AgZnPtSb (F4̄3m, No. 216) by PBEsol -> mean density of states in a window of roughly ±0.2 eV centred on E_F 0.547 states/eV per atom, mean magnitude of the group velocity on the Fermi surface 5.608 10⁵ m/s
In₂Rh (Cmc2₁, No. 36), -1.5% uniaxial strain along [001] by PBEsol -> average volume per atom 21.7 Å³/atom
Au₄Ca₃SrSb₄ (Fmm2, No. 42) by r2SCAN (remark: doubtful: the cell and its end members may not have kept one structure) -> energy relative to the composition-weighted average of SrAuSb and CaAuSb in their P6̄m2 forms 5.282 meV/atom
PdWNbZr (Immm, No. 71), +1% uniaxial strain along [010] by OFR2 -> mean density of states in a window of roughly ±0.2 eV centred on E_F 0.827 states/eV per atom
Ga4PAs2Sb (P-4m2) by r2SCAN -> orientationally averaged effective hole mass (harmonic average) 0.124 m_e
Ga₄InN₅ (R3m, No. 160) by r2SCAN -> electron effective mass 0.13 m_e
BiZr₂Ti₂Sb (Cmcm, No. 63) by PBEsol -> E_f -0.37 eV atom⁻¹
AlGaRb₂O₄ (I4̄, No. 82) by TM -> electron effective mass 0.38 m_e